At the r2SCAN level, tetragonal Ag2GaBSe4 (I-4, #82) shows an elastic constant (C11) of 93.6 GPa, an elastic constant (C12) of 56.4 GPa, an elastic constant (C13) of 57.2 GPa, an elastic constant (C33) of 76.3 GPa, an elastic constant (C44) of 9.6 GPa and an elastic constant (C66) of 29.4 GPa. According to r2SCAN+U and HSE06, monoclinic LuFe2O4 (Pm, #6) has an elastic constant (C11) of 206 GPa, an elastic constant (C12) of 117 GPa, an elastic constant (C13) of 95.7 GPa, an elastic constant (C22) of 270 GPa, an elastic constant (C23) of 172 GPa and an elastic constant (C33) of 311 GPa.